Relaxed structures from a DFT study of F on O's site next to Y on La's site in La2O3 (P-3m1)

They can include metastable forms and reference structures, such as a clean host or a free molecule. Learned potentials proposed many of the starting structures, and made any amorphous part.

A periodic cell (FLa47O71Y, charge +1), relaxed in HSE06:
120
Lattice="0 13.5758 0 11.757 -6.7879 0 0 -6.7879 -12.2783" pbc="T T T"
O 5.876 -7.911 -11.377
O 9.801 -7.947 -11.362
O 3.932 -4.52 -11.393
O 7.859 -4.501 -11.375
O 1.949 -1.162 -11.376
O 5.906 -1.119 -11.352
O 0 2.246 -11.401
O 7.866 2.25 -11.414
O 3.909 2.255 -11.376
O 11.674 -11.429 -11.329
O 9.86 -1 -11.331
O 1.921 5.677 -11.341
Y 9.693 1.191 -10.856
La 2.001 -5.619 -10.759
La 11.744 -2.32 -10.765
La 7.826 -9.068 -10.737
La 11.746 -9.122 -10.725
La 9.795 -5.676 -10.733
La 5.902 -5.644 -10.732
La 3.937 -2.253 -10.728
La 7.895 -2.216 -10.723
La 1.96 1.102 -10.734
La 5.891 1.152 -10.732
La 3.912 4.527 -10.721
O 9.794 -10.35 -9.263
O 7.991 0.098 -9.271
O 5.896 3.385 -9.25
O 3.905 -6.793 -9.201
O 7.848 -6.769 -9.204
O 11.755 -6.774 -9.185
O 1.923 -3.433 -9.235
O 5.859 -3.398 -9.188
O 9.816 -3.347 -9.241
O 3.904 -0.018 -9.197
F 11.744 0.006 -9.184
O 1.955 3.401 -9.2
La 9.797 -7.864 -7.688
La 3.901 -4.546 -7.699
La 7.809 -4.521 -7.697
La 5.822 -1.157 -7.69
La 1.942 -1.109 -7.69
La 9.744 -1.148 -7.673
La 3.946 2.239 -7.693
La 7.898 2.231 -7.736
La 0.015 2.284 -7.697
La 11.742 2.315 -7.668
La 2.041 5.607 -7.66
La 5.914 5.648 -7.698
O 7.812 -2.247 -7.052
O 5.906 1.107 -7.069
O 7.876 4.518 -7.068
O 0.007 4.571 -7.071
O 1.917 7.885 -7.069
O 11.736 -9.042 -7.04
O 5.869 -5.666 -7.04
O 9.791 -5.623 -7.042
O 3.883 -2.274 -7.038
O 1.971 1.144 -7.03
O 9.85 1.099 -7.009
O 3.96 4.503 -7.029
O 9.804 -7.888 -5.255
O 3.895 -4.541 -5.265
O 7.819 -4.515 -5.253
O 5.847 -1.142 -5.262
O 0.008 2.279 -5.257
O 7.861 2.252 -5.267
O 1.995 5.633 -5.257
O 5.909 5.649 -5.261
O 9.779 -1.159 -5.249
O 1.938 -1.117 -5.24
O 3.948 2.249 -5.245
O 0.009 9.07 -5.233
La 11.746 -9.042 -4.575
La 5.863 -5.667 -4.596
La 9.788 -5.626 -4.598
La 3.892 -2.275 -4.585
La 7.811 -2.256 -4.583
La 1.974 1.15 -4.588
La 5.913 1.12 -4.609
La 9.803 1.115 -4.585
La 0.005 4.534 -4.598
La 3.957 4.516 -4.572
La 7.862 4.512 -4.606
La 1.955 7.899 -4.599
O 5.848 -3.389 -3.07
O 9.795 -3.408 -3.063
O 7.824 -0.014 -3.099
O 1.986 3.392 -3.068
O 5.915 3.408 -3.061
O 9.795 3.399 -3.079
O 0.008 6.751 -3.089
O 3.941 6.778 -3.086
O 1.962 10.189 -3.057
O 11.735 -6.766 -3.015
O 3.904 -0.005 -3.04
O 7.845 6.804 -3.05
La 7.819 -4.52 -1.579
La 3.937 2.267 -1.564
La 0.003 9.034 -1.567
La 11.736 -4.559 -1.538
La 9.798 -1.158 -1.542
La 1.957 -1.124 -1.537
La 5.862 -1.121 -1.546
La 7.852 2.283 -1.543
La 1.963 5.626 -1.543
La 5.903 5.666 -1.54
La 9.811 5.697 -1.54
La 3.909 9.052 -1.545
O 9.758 -5.631 -0.857
O 3.9 -2.256 -0.866
O 7.827 -2.257 -0.894
O 1.971 1.15 -0.874
O 5.898 1.143 -0.889
O 9.798 1.108 -0.902
O -0.001 4.479 -0.866
O 3.943 4.533 -0.886
O 11.747 4.505 -0.885
O 7.881 4.551 -0.856
O 1.956 7.895 -0.899
O 5.87 7.926 -0.882

A periodic cell (FLa47O71Y, charge -1), relaxed in HSE06:
120
Lattice="0 13.5758 0 11.757 -6.7879 0 0 -6.7879 -12.2783" pbc="T T T"
F 3.908 -6.782 -12.248
O 9.825 -7.939 -11.389
O 0.126 -4.605 -11.364
O 11.746 -4.571 -11.415
O 7.824 -4.535 -11.354
O 1.952 -1.121 -11.406
O 5.883 -1.118 -11.379
O 9.798 -1.116 -11.397
O 3.912 2.278 -11.374
O 7.846 2.257 -11.382
O 1.817 5.641 -11.392
O 5.974 -7.959 -11.293
O 3.801 -4.421 -11.312
Y 2.06 -5.764 -10.972
La 5.779 -5.653 -10.778
La 11.716 -2.326 -10.767
La 9.836 1.163 -10.767
La 3.885 4.6 -10.794
La 7.886 -9.072 -10.708
La 9.779 -5.684 -10.728
La 0.042 -2.314 -10.726
La 7.83 -2.264 -10.722
La 3.91 -2.212 -10.71
La 1.96 1.138 -10.729
La 5.874 1.153 -10.72
O 3.818 -6.766 -9.272
O 9.869 -10.192 -9.241
O 7.903 -6.797 -9.155
O 5.849 -3.382 -9.22
O 9.775 -3.41 -9.207
O 0.005 0.014 -9.182
O 3.909 0.024 -9.202
O 7.815 -0.016 -9.165
O 5.91 3.342 -9.17
O 1.949 3.374 -9.217
O 1.922 -3.231 -9.085
La 9.807 -7.888 -7.682
La 7.819 -4.55 -7.716
La 3.869 -4.513 -7.74
La 9.734 -1.16 -7.651
La 1.952 -1.12 -7.669
La 5.865 -1.137 -7.678
La 7.839 2.229 -7.693
La 0.008 2.284 -7.687
La 3.933 2.265 -7.701
La 5.917 5.633 -7.721
La 2.007 5.664 -7.69
La 0.023 9.123 -7.669
O 5.842 -5.671 -7.092
O 3.953 4.526 -7.051
O 7.86 4.504 -7.054
O 11.747 -9.004 -6.968
O 9.807 -5.635 -7.02
O 3.916 -2.262 -7.01
O 7.797 -2.293 -7.017
O 5.879 1.121 -7.013
O 9.829 1.118 -7.039
O 1.959 1.165 -7.007
O 0.002 4.562 -7.04
O 1.941 7.925 -7.004
O 3.914 -4.531 -5.268
O 7.821 -4.548 -5.271
O 7.846 2.248 -5.261
O 5.901 5.656 -5.292
O 9.78 -7.901 -5.238
O 11.755 -4.499 -5.234
O 1.97 -1.113 -5.204
O 5.869 -1.132 -5.234
O 9.771 -1.146 -5.234
O 3.929 2.268 -5.242
O 11.751 2.284 -5.217
O 1.984 5.653 -5.239
La 11.752 -9.023 -4.553
La 5.867 -5.664 -4.625
La 9.789 -5.646 -4.592
La 3.919 -2.28 -4.58
La 7.805 -2.284 -4.563
La 5.884 1.126 -4.572
La 9.8 1.125 -4.599
La 1.964 1.156 -4.584
La 3.949 4.523 -4.585
La 7.838 4.514 -4.6
La 0.009 4.552 -4.604
La 1.957 7.929 -4.596
O 11.715 -6.783 -3.09
O 5.902 -3.435 -3.108
O 9.75 -3.39 -3.069
O 3.948 0.018 -3.055
O 7.829 0 -3.073
O 11.748 -0.016 -3.091
O 1.968 3.408 -3.077
O 5.903 3.439 -3.112
O 9.771 3.397 -3.08
O 3.956 6.768 -3.083
O 7.828 6.786 -3.058
O 1.969 10.156 -3.094
La 7.814 -4.515 -1.559
La 11.734 -4.517 -1.582
La 9.78 -1.142 -1.553
La 7.88 2.289 -1.557
La 1.963 5.627 -1.559
La 5.887 5.651 -1.551
La 9.798 5.672 -1.559
La 0.008 9.027 -1.576
La 3.924 9 -1.567
La 1.998 -1.128 -1.538
La 5.83 -1.076 -1.478
La 3.902 2.222 -1.508
O 1.872 1.157 -0.97
O 11.751 4.499 -0.957
O 9.792 -5.635 -0.9
O 3.922 -2.373 -0.947
O 7.817 -2.253 -0.895
O 11.752 -2.28 -0.899
O 9.8 1.116 -0.9
O 5.956 1.223 -0.917
O 3.927 4.517 -0.904
O 7.848 4.535 -0.876
O 1.959 7.897 -0.914
O 5.883 7.912 -0.878

A periodic cell (FLa47O71Y, charge +1), relaxed in DD-r2SCAN (22.5% exact exchange):
120
Lattice="0 13.59 0 11.7693 -6.795 0 0 -6.795 -12.2225" pbc="T T T"
O 7.878 2.248 -11.354
O 11.685 -11.44 -11.263
O 9.81 -7.954 -11.305
O 5.884 -7.922 -11.322
O 3.934 -4.525 -11.335
O 7.865 -4.508 -11.32
O 1.952 -1.16 -11.32
O 5.91 -1.121 -11.299
O 9.868 -0.999 -11.264
O -0.001 2.253 -11.34
O 3.916 2.259 -11.322
O 1.921 5.685 -11.274
Y 9.708 1.192 -10.798
La 7.835 -9.079 -10.679
La 11.759 -9.123 -10.668
La 5.906 -5.653 -10.676
La 9.805 -5.68 -10.676
La 2.001 -5.624 -10.698
La 3.94 -2.256 -10.673
La 11.755 -2.319 -10.702
La 7.896 -2.223 -10.666
La 1.963 1.107 -10.678
La 5.897 1.151 -10.676
La 3.918 4.53 -10.665
O 9.8 -10.353 -9.216
O 3.918 -6.798 -9.16
O 7.853 -6.78 -9.162
O 1.936 -3.425 -9.19
O 5.872 -3.399 -9.151
O 9.819 -3.362 -9.195
O 3.913 -0.013 -9.157
O 7.984 0.092 -9.219
O 1.962 3.399 -9.159
O 5.9 3.389 -9.202
O 11.767 -6.786 -9.149
F 11.74 0.017 -9.147
La 9.806 -7.88 -7.661
La 3.907 -4.547 -7.669
La 7.821 -4.526 -7.668
La 5.836 -1.152 -7.661
La 1.947 -1.113 -7.662
La 3.948 2.243 -7.663
La 7.9 2.236 -7.699
La 0.012 2.283 -7.669
La 5.918 5.656 -7.667
La 9.753 -1.146 -7.647
La 11.751 2.316 -7.642
La 2.042 5.614 -7.636
O 0.006 4.578 -7.054
O 1.918 7.894 -7.051
O 11.749 -9.054 -7.015
O 5.876 -5.669 -7.009
O 9.802 -5.634 -7.016
O 3.894 -2.274 -7.01
O 7.823 -2.25 -7.022
O 1.972 1.144 -7.003
O 5.909 1.111 -7.033
O 9.858 1.101 -6.98
O 3.96 4.511 -7.001
O 7.88 4.524 -7.036
O 9.815 -7.9 -5.228
O 3.898 -4.544 -5.237
O 7.83 -4.521 -5.222
O 9.79 -1.159 -5.221
O 1.942 -1.12 -5.215
O 5.858 -1.141 -5.23
O 0.006 2.282 -5.235
O 3.948 2.254 -5.215
O 7.869 2.254 -5.233
O 1.994 5.641 -5.232
O 5.911 5.657 -5.229
O 0.009 9.078 -5.207
La 5.869 -5.67 -4.569
La 9.8 -5.636 -4.573
La 3.899 -2.274 -4.559
La 7.821 -2.259 -4.556
La 1.973 1.149 -4.562
La 5.914 1.123 -4.578
La 9.814 1.116 -4.557
La 0.005 4.537 -4.573
La 7.869 4.519 -4.576
La 1.956 7.908 -4.574
La 11.759 -9.051 -4.549
La 3.958 4.523 -4.546
O 5.854 -3.393 -3.056
O 7.837 -0.013 -3.076
O 1.977 3.396 -3.053
O 9.808 3.406 -3.059
O 0.009 6.759 -3.072
O 3.938 6.788 -3.069
O 11.751 -6.774 -3.008
O 9.811 -3.411 -3.047
O 3.907 -0.005 -3.03
O 5.918 3.411 -3.046
O 7.858 6.806 -3.037
O 1.96 10.201 -3.042
La 7.83 -4.527 -1.573
La 3.939 2.269 -1.56
La 0.003 9.048 -1.563
La 11.749 -4.559 -1.533
La 9.808 -1.157 -1.539
La 1.957 -1.124 -1.532
La 5.87 -1.125 -1.543
La 7.86 2.283 -1.541
La 1.963 5.636 -1.541
La 5.908 5.67 -1.537
La 9.82 5.702 -1.533
La 3.913 9.061 -1.543
O 9.772 -5.638 -0.85
O 3.901 -2.257 -0.865
O 7.836 -2.263 -0.893
O 5.901 1.142 -0.89
O 9.81 1.111 -0.899
O 1.971 1.151 -0.869
O -0.001 4.486 -0.861
O 3.945 4.537 -0.887
O 11.759 4.514 -0.878
O 7.889 4.554 -0.854
O 1.957 7.907 -0.897
O 5.878 7.933 -0.884

A periodic cell (FLa47O71Y, charge -1), relaxed in DD-r2SCAN (22.5% exact exchange):
120
Lattice="0 13.59 0 11.7693 -6.795 0 0 -6.795 -12.2225" pbc="T T T"
F 3.913 -6.787 -12.194
O 11.76 -4.574 -11.356
O 9.837 -7.947 -11.33
O 0.128 -4.611 -11.305
O 7.834 -4.537 -11.298
O 3.812 -4.426 -11.257
O 1.955 -1.123 -11.348
O 5.89 -1.117 -11.32
O 9.81 -1.118 -11.341
O 3.916 2.28 -11.316
O 7.855 2.261 -11.323
O 1.821 5.656 -11.33
O 5.977 -7.967 -11.233
Y 2.069 -5.762 -10.911
La 7.892 -9.079 -10.651
La 5.79 -5.66 -10.72
La 9.79 -5.688 -10.672
La 0.043 -2.317 -10.671
La 7.84 -2.264 -10.666
La 11.734 -2.325 -10.709
La 3.915 -2.217 -10.654
La 1.963 1.139 -10.674
La 5.882 1.155 -10.664
La 9.846 1.162 -10.709
La 3.888 4.606 -10.736
O 9.875 -10.201 -9.189
O 3.813 -6.76 -9.229
O 5.861 -3.386 -9.176
O 9.787 -3.412 -9.161
O 3.912 0.024 -9.156
O 1.953 3.385 -9.175
O 7.901 -6.8 -9.121
O 1.931 -3.258 -9.053
O 0.008 0.01 -9.139
O 7.832 -0.011 -9.129
O 5.91 3.355 -9.131
La 9.821 -7.899 -7.651
La 7.825 -4.552 -7.685
La 3.871 -4.52 -7.708
La 7.853 2.235 -7.662
La 0.006 2.286 -7.654
La 3.937 2.27 -7.671
La 5.921 5.641 -7.693
La 2.006 5.67 -7.656
La 9.746 -1.161 -7.619
La 1.956 -1.118 -7.636
La 5.87 -1.137 -7.648
La 0.026 9.128 -7.636
O 5.848 -5.678 -7.061
O 9.815 -5.643 -6.993
O 3.92 -2.263 -6.984
O 7.805 -2.292 -6.989
O 5.888 1.125 -6.989
O 9.84 1.12 -7.005
O 1.961 1.166 -6.979
O 3.957 4.533 -7.021
O 7.868 4.513 -7.026
O 0.001 4.564 -7.006
O 1.944 7.932 -6.964
O 11.763 -9.015 -6.941
O 5.907 5.661 -5.262
O 9.794 -7.91 -5.208
O 3.92 -4.535 -5.234
O 7.828 -4.55 -5.241
O 11.766 -4.507 -5.204
O 1.973 -1.114 -5.177
O 5.874 -1.13 -5.208
O 9.782 -1.146 -5.202
O 3.934 2.27 -5.216
O 7.856 2.254 -5.231
O 11.765 2.286 -5.182
O 1.984 5.657 -5.205
La 5.873 -5.671 -4.598
La 9.798 -5.651 -4.564
La 3.925 -2.28 -4.55
La 9.811 1.127 -4.569
La 1.967 1.157 -4.553
La 3.951 4.527 -4.557
La 7.848 4.523 -4.573
La 0.007 4.554 -4.572
La 1.962 7.935 -4.562
La 7.813 -2.282 -4.535
La -0.001 -2.239 -4.523
La 5.891 1.13 -4.545
O 11.736 -6.788 -3.07
O 5.904 -3.428 -3.085
O 9.763 -3.392 -3.055
O 7.838 -0.001 -3.059
O 11.761 -0.017 -3.071
O 1.972 3.41 -3.063
O 5.907 3.436 -3.091
O 9.786 3.403 -3.062
O 3.959 6.774 -3.067
O 1.972 10.171 -3.076
O 3.95 0.017 -3.042
O 7.836 6.795 -3.048
La 7.823 -4.518 -1.553
La 11.75 -4.524 -1.575
La 7.887 2.291 -1.553
La 1.966 5.634 -1.556
La 9.811 5.677 -1.555
La 0.009 9.039 -1.572
La 3.928 9.013 -1.563
La 2.002 -1.122 -1.531
La 5.835 -1.08 -1.473
La 9.792 -1.143 -1.549
La 3.911 2.224 -1.503
La 5.893 5.657 -1.546
O 1.879 1.164 -0.963
O 11.766 4.506 -0.953
O 9.802 -5.64 -0.899
O 3.925 -2.373 -0.941
O 7.826 -2.254 -0.89
O 11.766 -2.282 -0.896
O 9.811 1.119 -0.898
O 5.966 1.22 -0.915
O 3.932 4.523 -0.901
O 7.857 4.542 -0.876
O 1.962 7.906 -0.912
O 5.89 7.922 -0.876

A periodic cell (FLa47O71Y, charge +1), relaxed in r2SCAN:
120
Lattice="0 13.632 0 11.8057 -6.816 0 0 -6.816 -12.2535" pbc="T T T"
O 5.902 -7.947 -11.352
O 3.947 -4.538 -11.364
O -0.001 2.259 -11.37
O 3.928 2.266 -11.352
O 7.904 2.253 -11.382
O 11.723 -11.472 -11.294
O 9.84 -7.979 -11.332
O 7.889 -4.522 -11.35
O 1.958 -1.163 -11.349
O 5.929 -1.125 -11.327
O 9.897 -1.004 -11.294
O 1.926 5.703 -11.301
Y 9.742 1.194 -10.824
La 11.797 -9.151 -10.693
La 7.859 -9.109 -10.705
La 5.924 -5.671 -10.701
La 9.835 -5.698 -10.702
La 2.007 -5.64 -10.723
La 3.952 -2.262 -10.698
La 11.79 -2.326 -10.727
La 7.921 -2.231 -10.691
La 1.969 1.112 -10.704
La 5.915 1.155 -10.701
La 3.93 4.544 -10.691
O 9.831 -10.39 -9.237
O 3.932 -6.819 -9.183
O 7.876 -6.8 -9.184
O 11.804 -6.805 -9.171
O 1.943 -3.435 -9.216
O 5.89 -3.411 -9.173
O 9.848 -3.375 -9.22
O 3.925 -0.012 -9.18
F 11.764 0.024 -9.175
O 8.01 0.092 -9.237
O 1.969 3.408 -9.182
O 5.919 3.398 -9.228
La 9.836 -7.905 -7.682
La 3.92 -4.561 -7.691
La 7.845 -4.54 -7.689
La 5.855 -1.155 -7.683
La 1.953 -1.116 -7.683
La 9.782 -1.148 -7.668
La 3.96 2.25 -7.684
La 7.926 2.242 -7.72
La 0.012 2.29 -7.69
La 11.786 2.322 -7.663
La 2.048 5.632 -7.659
La 5.937 5.674 -7.688
O 7.905 4.537 -7.053
O 0.006 4.593 -7.073
O 1.924 7.918 -7.07
O 11.786 -9.081 -7.033
O 5.894 -5.687 -7.026
O 9.832 -5.652 -7.033
O 3.906 -2.28 -7.028
O 7.846 -2.258 -7.038
O 1.978 1.148 -7.02
O 5.927 1.115 -7.05
O 9.888 1.104 -6.994
O 3.972 4.525 -7.02
O 3.909 -4.558 -5.25
O 9.845 -7.924 -5.242
O 7.854 -4.535 -5.234
O 9.821 -1.163 -5.234
O 1.948 -1.123 -5.229
O 5.875 -1.144 -5.244
O 0.006 2.289 -5.248
O 3.96 2.262 -5.227
O 7.893 2.261 -5.244
O 2 5.659 -5.248
O 5.93 5.675 -5.242
O 0.009 9.106 -5.22
La 11.796 -9.08 -4.559
La 5.886 -5.687 -4.578
La 9.831 -5.654 -4.583
La 3.91 -2.28 -4.57
La 7.845 -2.266 -4.565
La 5.933 1.127 -4.587
La 9.844 1.119 -4.565
La 1.979 1.152 -4.572
La 3.97 4.537 -4.556
La 7.894 4.533 -4.586
La 0.006 4.552 -4.584
La 1.962 7.932 -4.584
O 5.87 -3.403 -3.063
O 9.842 -3.422 -3.053
O 7.861 -0.015 -3.085
O 1.983 3.408 -3.062
O 5.937 3.422 -3.053
O 9.839 3.417 -3.067
O 0.01 6.779 -3.082
O 3.95 6.809 -3.078
O 11.787 -6.795 -3.014
O 3.918 -0.005 -3.037
O 7.883 6.827 -3.042
O 1.966 10.234 -3.049
La 7.855 -4.542 -1.579
La 3.952 2.276 -1.566
La 0.003 9.076 -1.568
La 11.786 -4.572 -1.539
La 9.838 -1.162 -1.545
La 1.963 -1.127 -1.537
La 5.888 -1.129 -1.549
La 7.884 2.289 -1.547
La 1.969 5.654 -1.547
La 5.927 5.688 -1.543
La 9.85 5.719 -1.539
La 3.925 9.09 -1.549
O 9.804 -5.656 -0.852
O 3.913 -2.264 -0.867
O 7.86 -2.271 -0.895
O 5.919 1.145 -0.893
O 9.841 1.114 -0.903
O 1.978 1.155 -0.872
O -0.001 4.501 -0.863
O 11.796 4.528 -0.879
O 3.957 4.551 -0.89
O 7.913 4.567 -0.856
O 1.963 7.932 -0.9
O 5.896 7.958 -0.887

A periodic cell (FLa47O71Y, charge -1), relaxed in r2SCAN:
120
Lattice="0 13.632 0 11.8057 -6.816 0 0 -6.816 -12.2535" pbc="T T T"
F 3.923 -6.808 -12.223
O 9.867 -7.97 -11.36
O 11.796 -4.587 -11.384
O 1.961 -1.127 -11.377
O 5.909 -1.12 -11.351
O 9.841 -1.12 -11.361
O 7.878 2.266 -11.352
O 5.996 -7.993 -11.261
O 0.128 -4.627 -11.322
O 7.858 -4.552 -11.328
O 3.83 -4.436 -11.287
O 3.928 2.288 -11.347
O 1.822 5.679 -11.346
Y 2.079 -5.773 -10.932
La 3.9 4.618 -10.761
La 7.917 -9.107 -10.676
La 5.811 -5.676 -10.746
La 9.821 -5.705 -10.698
La 0.041 -2.322 -10.697
La 7.863 -2.273 -10.692
La 11.77 -2.334 -10.728
La 3.93 -2.222 -10.68
La 1.97 1.142 -10.7
La 5.899 1.158 -10.69
La 9.875 1.169 -10.73
O 9.903 -10.227 -9.214
O 3.824 -6.775 -9.249
O 5.881 -3.396 -9.202
O 9.814 -3.427 -9.185
O 0.008 0.01 -9.162
O 3.925 0.025 -9.181
O 1.965 3.393 -9.199
O 5.926 3.364 -9.154
O 7.926 -6.821 -9.142
O 1.941 -3.274 -9.076
O 7.85 -0.013 -9.149
La 9.851 -7.924 -7.672
La 7.849 -4.567 -7.706
La 3.882 -4.535 -7.73
La 1.963 -1.122 -7.658
La 5.888 -1.14 -7.669
La 7.876 2.241 -7.684
La 0.006 2.29 -7.675
La 3.949 2.278 -7.692
La 2.015 5.687 -7.681
La 5.941 5.659 -7.714
La 0.027 9.158 -7.661
La 9.772 -1.168 -7.645
O 5.866 -5.695 -7.078
O 11.801 -9.045 -6.96
O 9.846 -5.661 -7.009
O 3.932 -2.27 -7.001
O 7.829 -2.301 -7.005
O 5.906 1.129 -7.004
O 9.873 1.121 -7.034
O 1.968 1.168 -6.996
O 3.969 4.549 -7.039
O 7.893 4.526 -7.044
O 0.001 4.579 -7.036
O 1.948 7.954 -6.984
O 7.852 -4.565 -5.252
O 5.927 5.68 -5.275
O 9.825 -7.935 -5.221
O 3.93 -4.549 -5.247
O 11.803 -4.52 -5.219
O 9.812 -1.151 -5.221
O 1.979 -1.117 -5.19
O 5.892 -1.133 -5.22
O 3.946 2.278 -5.228
O 7.883 2.259 -5.245
O 11.8 2.293 -5.199
O 1.991 5.673 -5.222
La 5.891 -5.688 -4.608
La 9.828 -5.669 -4.573
La 3.936 -2.287 -4.56
La 5.91 1.134 -4.554
La 9.843 1.128 -4.583
La 1.973 1.16 -4.563
La 3.965 4.542 -4.567
La 7.873 4.536 -4.582
La 0.008 4.568 -4.586
La 1.966 7.958 -4.575
La 7.837 -2.289 -4.544
La 0 -2.247 -4.533
O 11.773 -6.809 -3.073
O 5.921 -3.436 -3.093
O 9.795 -3.403 -3.062
O 7.866 -0.003 -3.069
O 11.796 -0.02 -3.083
O 1.977 3.422 -3.071
O 5.928 3.447 -3.1
O 9.819 3.414 -3.068
O 3.972 6.794 -3.076
O 7.862 6.815 -3.054
O 1.974 10.204 -3.084
O 3.961 0.018 -3.05
La 7.848 -4.532 -1.559
La 11.785 -4.537 -1.58
La 9.822 -1.146 -1.556
La 7.914 2.298 -1.561
La 1.972 5.651 -1.563
La 5.913 5.676 -1.554
La 9.843 5.696 -1.556
La 3.939 9.041 -1.57
La 0.009 9.069 -1.577
La 2.005 -1.122 -1.532
La 5.852 -1.085 -1.479
La 3.925 2.232 -1.51
O 1.884 1.172 -0.962
O 9.832 -5.657 -0.897
O 3.934 -2.381 -0.943
O 7.849 -2.261 -0.893
O 11.802 -2.289 -0.896
O 9.843 1.122 -0.901
O 5.986 1.223 -0.92
O 3.945 4.538 -0.906
O 11.803 4.521 -0.95
O 7.883 4.556 -0.877
O 1.966 7.93 -0.916
O 5.908 7.947 -0.88
